Simulation summary

Q: What does r²SCAN give for Ta3Mo (Immm, orthorhombic)?
A: The formation energy per atom is -0.1 eV per atom.

Q: What does derived from HSE06, and from the study of doping limits (r2SCAN+rVV10, against HSE06's band edges) give for chalcopyrite CuAlSe2?
A: The energy difference between the n-type and p-type doping limits is 1.42 eV.

Task: estimate the the study of adsorption in HSE06 (starting from r2SCAN's structures) result for the (001) surface of Pd7Se4 (P21212, orthorhombic).
Answer: ΔE_ads(OH) at the HSE06 level 1.20 eV

Q: What does r2SCAN+rVV10 give for a neutral vacancy on the copper sublattice in Cu2GeTe3 (Imm2, orthorhombic)?
A: The total magnetic moment difference (cell with one vacancy minus perfect cell) is 0.00 μ_B.